According to r²SCAN+rVV10, AgScSe2 in P63mc has a net magnetic moment μ of 0.0 μB per atom.
At the r²SCAN+rVV10 level, BaPdPb in P213 shows a net magnetic moment μ of 0.0 μB per atom.
At the GGA-PBEsol level, BiNbS2 in P63/mmc shows a net magnetic moment μ of 0.0 μB per atom.
At the r²SCAN level, orthorhombic CuAl2SbSe2 in Cmc2_1, No. 36 shows a net magnetic moment μ of 0.0 μB per atom.
According to r²SCAN, LiDyTi2O6 in R3 (remark: 4f moments left out) has a net magnetic moment μ of 0.0 μB per atom.
At the r²SCAN+rVV10 level, CuTe in F-43m shows a net magnetic moment μ of 0.0 μB per atom.
At the r²SCAN level, orthorhombic TiNb2B4 in Immm, No. 71 shows a net magnetic moment μ of 0.0 μB per atom.
At the r²SCAN level, LiAlW2N4 in P-3m1 shows a net magnetic moment μ of 0.0 μB per atom.
At the r²SCAN+rVV10 level, rhombohedral YAgSe2 in R-3m, No. 166 shows a net magnetic moment μ of 0.0 μB per atom.
At the HSE06 level, trigonal Li3Lu(BO3)2 in P-3, No. 147 shows a net magnetic moment μ of 0.0 μB per atom.
At the r²SCAN+rVV10 level, tetragonal BaIn2Te4 in I-4, No. 82 shows a net magnetic moment μ of 0.0 μB per atom.
According to GGA-PBEsol, tetragonal PdAg2Cd in I4/mmm, No. 139 has a net magnetic moment μ of 0.0 μB per atom.